When an adlayer of tmm on Ru(0001) (1.02 nm² cell, tmm: trimethylenemethane) is calculated with optB88-vdW//rev-vdW-DF2 (remark: a forced packing, past saturation), the average formation energy per adsorbate at a coverage of 5.9 nm⁻², relative to gas-phase CH4 and H2 is 4.45 eV.

We ran RPBE//rev-vdW-DF2 on an adlayer of NH2 on Mo(111) (1.2 nm² cell) and found that its average formation energy per adsorbate at a coverage of 13.3 nm⁻², relative to gas-phase NH3 and H2 is -0.13 eV and its average formation energy per adsorbate at a coverage of 17.5 nm⁻², relative to gas-phase NH3 and H2 is 0.25 eV.

We ran rev-vdW-DF2 on an adsorbate layer of CH on Si-terminated C54-type TiSi2(111) (slab cell with a surface area of 1.36 nm²) (remark: not checked against measurements; lies above a mixture of thinner and denser layers in rev-vdW-DF2) and found that its average formation energy per adsorbate at a coverage of 6.6 nm⁻², relative to gas-phase CH4 and H2 is 1.25 eV.